First-principles data

TPSS predicts that Al6Co2RhRu3 [Cm, no. 8] ((001) plane strained biaxially by -3.6%) has a cell volume per atom of 12 Å3/atom.